First-principles data

Compound	System	Functional	Remark	Areal density of contacts from the film's O to the electrode's Ti [per nm²]	Shortest length of contacts from the film's O to the electrode's Ti [Å]	Mean length of contacts from the film's O to the electrode's Ti [Å]	Areal density of contacts from the film's Hf to the electrode's Ti [per nm²]	Shortest length of contacts from the film's Hf to the electrode's Ti [Å]	Mean length of contacts from the film's Hf to the electrode's Ti [Å]
ferroelectric o-phase (Pca21) Hf0.5Zr0.5O2 (001) layer between two grounded Ti-terminated TiN (111) contacts	8 cation planes thick, ordered alloy, rock-salt TiN strained to fit the film, abrupt single-domain model, polarization counted from cubic fluorite, with Ta in place of all the outermost cations and 1/2 O added for each outermost cation at its top interface, polarized away from the top interface, at the interface that the polarization points toward	r2SCAN+rVV10	not checked against measurements; the film became distorted at an interface; the film reconstructed here	22.7	2.08	2.18	11.4	2.87	3.19